Calculated properties

| crystal | symmetry | theory | shear modulus [GPa] | Young's modulus [GPa] |
|---|---|---|---|---|
| sodium nickel germanide (NaNi₅Ge₃) | P4/mmm, no. 123 | DFT (r2SCAN) | 42 | 114 |
| LiVO3 | Pca21 | r2SCAN+U | 24 | 60 |
| ReIr₂ intermetallic | Cmcm, no. 63 | DFT (r2SCAN) | 215 | 546 |
| Cu₂SiSe₃ | P2₁/c, no. 14 | r2SCAN+rVV10 | 23 | 61 |
| TcSi23O44(BO3) | P1 | DFT (r2SCAN) | 40 | 88 |
| K₂Ge₂O₃ | I2₁3, no. 199 | DFT (r2SCAN) | 21 | 52 |
| magnesium cadmium zinc selenide (Mg₂CdZnSe₄) | I4̄2m, no. 121 | r2SCAN+rVV10 | 19 | 50 |
| MoO(OH) | I4/m, no. 87 | r2SCAN+U | 19 | 51 |